Calculations on the reaction C4H12NSi* + H2 → C4H13NSi + H* at a full inhibitor layer of bis(dimethylamino)dimethylsilane (bound by SiMe2(NMe2)2 + H* → SiC4H12N* + C2H7N; 3.1 per nm²) on amorphous Ta2O5 with 4.7 OH per nm² (1.27 nm² cell) with ωB97M-V//r2SCAN+rVV10 (remark: r2SCAN+rVV10 missed its lab check on layers' densities and losses; one patch of a glass that a learned potential made; the slab has a lower form) yield a net reaction energy with reactants and products at infinite separation of 1.61 eV.
Calculations on the etch step (*Si)SiH(OH)2 → *SiH + Si(OH)2(g) (Si(OH)2 leaving) on Si(111) with one H on each top Si atom (surface unit cell of 1.15 nm²) with ωB97M-V//r2SCAN+rVV10 with a CCSD(T) cluster correction (remark: not checked against measurements) yield a ΔE to the adsorbed final state, prior to desorption of 1.42 eV.
With optB88-vdW//rev-vdW-DF2, we obtain for the surface reaction AlH(CH3)2Cl_ads → AlH(CH3)Cl_ads + CH3_ads at the Al-terminated (001) surface of θ-CuAl2 (remark: this method puts whole depositions too far uphill; an adsorbate has partly split) a ΔE of reaction with adsorbates at infinite separation of -0.11 eV.
With r2SCAN+rVV10//rev-vdW-DF2, we obtain for the O-transfer step from adsorbed RhO(CH2CHCHCH2) to the Rh(111) surface, RhO(CH2CHCHCH2)* → Rh(CH2CHCHCH2)* + O* (remark: this method puts whole depositions too far uphill; the slab's lower magnetic state isn't used) a ΔE of reaction with adsorbates at infinite separation of -0.17 eV.